adsorbed layer of P atoms on Ru(0001) (simulation cell of 1.02 nm² in the surface plane) was studied in rev-vdW-DF2 (remark: at best metastable in rev-vdW-DF2; a forced packing, past saturation), where its E_form per adsorbate (mean, 16.7 nm⁻², reference states PH3(g), H2(g)) equals -1.08 eV and its E_form per adsorbate (mean, 17.7 nm⁻², reference states PH3(g), H2(g)) equals -0.94 eV.